Simulation summary

We ran r²SCAN on ZnIn2SnN4 in I-4, tetragonal and found that its min. optical phonon freq. at Γ (imag. as negative) is 128.3 1/cm and its in-plane (⊥ c) lattice thermal conductivity at 300 K is 47.84 W m⁻¹ K⁻¹.
We ran rVV10 on BiAsTe2S in P2/m, monoclinic (constrained to the BiSbTe2S lattice) and found that its min. optical phonon freq. at Γ (imag. as negative) is -67.90 1/cm.